Simulation summary

monoclinic LiAlW2O8 [P2] (-0.75% biaxial strain in the (100) plane) was studied in PET-OMAD-S (machine-learned potential), where its E_strain equals 0.993 meV per atom and its direction-averaged in-plane stress σ_ip (positive for tension) equals -2.121 GPa.

orthorhombic ordered Hf0.25Ti0.75O2 [Pmmm] (+0.8% uniaxial strain along [010]) was studied in PET-OMAD-S+D3(BJ) (machine-learned potential), where its E_strain equals 0.814 meV per atom and its σ_uniaxial (tensile > 0) equals 3.075 GPa.

orthorhombic GaAl2P2As [Imm2] (+3% shear strain between [001] and [100]) was studied in DFT-PBEsol, where its E_strain equals 3.461 meV per atom and its shearing stress equals 1.748 GPa.

monoclinic MgZnSi2N4 [P2_1] (-0.8% uniaxial strain along [100]) was studied in DFT-PBEsol, where its E_strain equals 0.606 meV per atom and its σ_uniaxial (tensile > 0) equals -2.208 GPa.

Within DFT-r2SCAN, CdZn3S2Te2 [Cmm2] (-1% biaxial strain in the (010) plane) is found to have an E_strain of 1.805 meV per atom and a direction-averaged in-plane stress σ_ip (positive for tension) of -1.038 GPa.

rhombohedral SrHfNi2Sb2 [R3m] (+2% uniaxial strain along [1-100]) was studied in SevenNet-0 (machine-learned potential), where its E_strain equals 2.227 meV per atom and its σ_uniaxial (tensile > 0) equals 1.520 GPa.

Within rigid-ion Morse (force field), SnO2 [I4/m] (-1.6% uniaxial strain along [001]) is found to have an E_strain of 3.549 meV per atom and a σ_uniaxial (tensile > 0) of -4.753 GPa.

Within MACE-MPA-0+D3(BJ) (machine-learned potential), orthorhombic NaAlAsI [Fmmm] (+1% biaxial strain in the (010) plane, other dimensions held) is found to have an E_strain of 1.270 meV per atom and a direction-averaged in-plane stress σ_ip (positive for tension) of 0.762 GPa.

Within DFT-PBEsol, orthorhombic ordered Ga0.75Al0.25Sb [Pmm2] (+0.75% uniaxial strain along [010]) is found to have an E_strain of 0.348 meV per atom and a σ_uniaxial (tensile > 0) of 0.573 GPa.

Within PBE+D3(BJ), orthorhombic V2WMoS8 [Pmm2] (-1.5% biaxial strain in the (010) plane) is found to have an E_strain of 6.277 meV per atom and a direction-averaged in-plane stress σ_ip (positive for tension) of -4.022 GPa.

tetragonal GeSc2Se2Te2 [I-4m2] (-1% biaxial strain in the (001) plane) was studied in DFT-PBEsol, where its E_strain equals 2.870 meV per atom and its direction-averaged in-plane stress σ_ip (positive for tension) equals -1.679 GPa.

Within MACE-MPA-0 (machine-learned potential), monoclinic Hf3Zr2TiN6 [Cm] (-0.5% uniaxial strain along [100]) is found to have an E_strain of 0.345 meV per atom and a σ_uniaxial (tensile > 0) of -1.930 GPa.

WMoO6 [Imma] (+1.5% biaxial strain in the (001) plane) was studied in DFT-PBEsol, where its E_strain equals 8.138 meV per atom and its direction-averaged in-plane stress σ_ip (positive for tension) equals 6.499 GPa.

Within PET-OMAD-S (machine-learned potential), trigonal ordered In0.5Al0.5N [P3m1] (-3% biaxial strain in the (0001) plane, other dimensions held) is found to have an E_strain of 28.08 meV per atom and a direction-averaged in-plane stress σ_ip (positive for tension) of -12.35 GPa.

cubic SrTiO3 (-1.5% biaxial strain in the (001) plane) was studied in rigid-ion Morse (force field), where its E_strain equals 4.572 meV per atom and its direction-averaged in-plane stress σ_ip (positive for tension) equals -4.146 GPa.

rhombohedral Cd4ZnSe4Te [R3m] (+2% uniaxial strain along [0001]) was studied in MACE-MPA-0+D3(BJ) (machine-learned potential), where its E_strain equals 2.010 meV per atom and its σ_uniaxial (tensile > 0) equals 1.139 GPa.

Ge3Si3N8 [P-6] (-1% biaxial strain in the (0001) plane) was studied in SevenNet-l3i5 (machine-learned potential), where its E_strain equals 3.067 meV per atom and its direction-averaged in-plane stress σ_ip (positive for tension) equals -4.310 GPa.

trigonal ordered AgCl0.25I0.75 [P3m1] (+1.5% shear strain between [1-100] and [0001]) was studied in PET-MAD-S 1.6+D3(BJ) (machine-learned potential), where its E_strain equals 0.064 meV per atom and its shearing stress equals 0.062 GPa.

ZrTi3O8 [Immm] (+1% biaxial strain in the (001) plane) was studied in rigid-ion Morse (force field), where its E_strain equals 3.824 meV per atom and its direction-averaged in-plane stress σ_ip (positive for tension) equals 5.418 GPa.

baddeleyite-type TiO2 (+2% biaxial strain in the (100) plane) was studied in WC (remark: doubtful: it includes the strain energy of another functional's geometry), where its E_strain equals 8.498 meV per atom.

trigonal InGa3Se2S2 [P3m1] (-2.25% biaxial strain in the (0001) plane) was studied in MACE-MPA-0+D3(BJ) (machine-learned potential), where its E_strain equals 9.373 meV per atom and its direction-averaged in-plane stress σ_ip (positive for tension) equals -2.901 GPa.

trigonal AlB2P3 [P3m1] (+1% uniaxial strain along [0001]) was studied in DFT-PBE, where its E_strain equals 1.316 meV per atom and its σ_uniaxial (tensile > 0) equals 2.937 GPa.

Within DFT-PBE, monoclinic AuCu3Sn4 [P2/m] (+1.6% biaxial strain in the (001) plane, other dimensions held) (remark: doubtful) is found to have an E_strain of 4.441 meV per atom.

Within DFT-PBEsol, orthorhombic In4Al2P3As3 [Pmm2] (-1% biaxial strain in the (001) plane) is found to have an E_strain of 1.474 meV per atom and a direction-averaged in-plane stress σ_ip (positive for tension) of -0.944 GPa.

Within rev-vdW-DF2, tetragonal LiSbO2 [P4mm] (+1.6% uniaxial strain along [110], other dimensions held) is found to have an E_strain of 2.170 meV per atom and a σ_uniaxial (tensile > 0) of 3.252 GPa.

trigonal Al3As2Sb [P3m1] (+1% biaxial strain in the (10-10) plane) was studied in PET-OMat-S (machine-learned potential), where its E_strain equals 1.955 meV per atom and its direction-averaged in-plane stress σ_ip (positive for tension) equals 1.203 GPa.

Within DFT-PBE, trigonal ordered Ga0.5Al0.5N [P3m1] (+2% biaxial strain in the (0001) plane) is found to have an E_strain of 11.16 meV per atom and a direction-averaged in-plane stress σ_ip (positive for tension) of 7.766 GPa.

Within PET-OMat-S (machine-learned potential), Ti2Ta3Nb3C4 [P3m1] (-1% uniaxial strain along [0001]) is found to have an E_strain of 1.456 meV per atom and a σ_uniaxial (tensile > 0) of -3.408 GPa.

Within DFT-PBEsol, GaAl2Sb3 [P3m1] (+2.4% biaxial strain in the (10-10) plane) is found to have an E_strain of 10.57 meV per atom and a direction-averaged in-plane stress σ_ip (positive for tension) of 2.383 GPa.

tetragonal LaMn2Si2 [I4/mmm] (+4.5% uniaxial strain along [110]) was studied in MACE-MPA-0 (machine-learned potential), where its E_strain equals 14.22 meV per atom and its σ_uniaxial (tensile > 0) equals 5.478 GPa.

Within MEAM (force field), tetragonal MnFe2Ni3 [P4/mmm] (-0.8% biaxial strain in the (001) plane) is found to have an E_strain of 1.474 meV per atom and a direction-averaged in-plane stress σ_ip (positive for tension) of -2.594 GPa.

Within PET-OMAD-S (machine-learned potential), monoclinic GaAl2N2P [P2_1] (+2% uniaxial strain along [100]) is found to have an E_strain of 3.487 meV per atom and a σ_uniaxial (tensile > 0) of 4.290 GPa.